First-principles data

| Compound | Case | Theory | Remark | Result |
|---|---|---|---|---|
| bare Ta(110) | surface Ta atom (bonded to H and 10 Ta, and to Ge of the adsorbate; 0.1 Å above the adsorbate-free surface's top heavy atom; one of 2 alike) beside reacted GeH4 (split into GeH (on Ta) and 3 × H (on Ta)), coverage 0.81 per nm² | PBEsol ΔSCF on r2SCAN+rVV10 geometries | its lab check passed, but had no case like this; other products may be lower | Ta 4f7/2 binding energy (referenced to the Fermi level, calibrated to one measured line) 21.89 eV; XPS chemical shift of Ta 4f7/2 from the substrate component 0.32 eV |
| clean c-TaN(100) with a distorted structure | surface Ta atom (bonded to 5 N, and to O of the adsorbate; 0.6 Å below the adsorbate-free surface's top heavy atom; one of 2 alike) beside intact adsorbed EtCOOH, adsorbed at an areal density of 0.65/nm² | PBEsol ΔSCF on r2SCAN+rVV10 geometries | its lab check passed, but had no case like this; the thin slab distorts; the surface is metastable, as it has a lower form; the slab is probably too thin, so it may be 0.4 eV off; its calibration, in a metal, may not carry over; at best metastable, as a reacted form is lower | Ta 4f7/2 binding energy (referenced to the Fermi level, calibrated to one measured line) 23.72 eV |